First-principles data

With PBE+D3(BJ), we obtain for the (100) facet of beta-Sn-type indium antimonide (14.5-Å-thick slab) (remark: doubtful: it includes the strain energy of another functional's geometry) a surface energy of 0.58 J/m2.

Calculations on the (10$\bar{1}$0) facet of ZnO (zinc oxide) (5.7-Å-thick slab) with DFT (PBEsol) yield a surface energy of 1.15 J/m2.

Calculations on the (100) facet of tetragonal As$_3$GaIn$_2$ (space group I$\bar{4}$m2) (4.2-Å-thick slab) with DFT (PBEsol) yield a surface energy of 0.48 J/m2.

Calculations on the (001) surface of C49 HfSi2 (space group Cmcm) (9.1 Å film) with rev-vdW-DF2 (remark: doubtful: it includes the strain energy of another functional's geometry) yield a surface energy of 1.73 J/m2.

Calculations on the (010) facet of orthorhombic Ga$_2$InN$_3$ (space group Imm2) (10.0-Å-thick slab) with MACE-MPA-0 (machine-learned potential) yield a surface energy of 1.46 J/m2.

Calculations on the (11$\bar{2}$0) facet of trigonal MnSe$_2$Zn (space group P3m1) (8.1-Å-thick slab) with DFT (LDA) (remark: doubtful: it includes the strain energy of another functional's geometry) yield a surface energy of 0.50 J/m2.

With MACE-MPA-0 (machine-learned potential), we obtain for the (010) surface of Ta2NbCN2 (space group Amm2) (18.3 Å film) a surface energy of 2.52 J/m2.

With PET-OMAD-S+D3(BJ) (machine-learned potential), we obtain for the (10$\bar{1}$0) facet of trigonal AlAs$_3$Ga$_2$In$_3$P$_3$ (space group P31m) (12.3-Å-thick slab) a surface energy of 0.75 J/m2.

With DFT (PBEsol), we obtain for the (010) facet of C54 titanium disilicide (space group Fddd) (6.2-Å-thick slab) (remark: doubtful: it includes the strain energy of another functional's geometry) a surface energy of 2.11 J/m2.

Calculations on the (100) facet of orthorhombic As$_2$Ga$_3$Sb (space group Imm2) (8.3-Å-thick slab) with PBE+rVV10L (remark: doubtful: it includes the strain energy of another functional's geometry) yield a surface energy of 0.63 J/m2.

Calculations on the (11$\bar{2}$0) facet of rhombohedral ordered Sc$_{0.25}$In$_{0.25}$Al$_{0.5}$N (space group R$\bar{3}$m) (6.2-Å-thick slab) with DFT (PBE) yield a surface energy of 1.90 J/m2.

Experiment gives BaF2 (fluorite, Fm-3m) a surface energy of 0.28 J/m² (controlled cleavage). With PET-OMAD-S (machine-learned potential), we obtain for the (001) facet of orthorhombic barium fluoride (12.0-Å-thick slab) a surface energy of 0.43 J/m2.

Calculations on the (100) surface of Pd2SnGe (space group Pmn21) (5.4 Å film) with DFT (PBE) (remark: doubtful: it includes the strain energy of another functional's geometry) yield a surface energy of 0.99 J/m2.

Calculations on the (001) facet of anticotunnite sodium sulfide (16.6-Å-thick slab) with DFT (PBEsol) yield a surface energy of 0.41 J/m2.

With DFT (PBEsol), we obtain for the (010) surface of GaAlSb2 (space group Cm) (8.2 Å film) (remark: doubtful: it includes the strain energy of another functional's geometry) a surface energy of 0.53 J/m2.

With DFT (LDA), we obtain for the (100) facet of MoSi2-type AlCr$_2$ (7.3-Å-thick slab) (remark: doubtful: it includes the strain energy of another functional's geometry) a surface energy of 3.42 J/m2.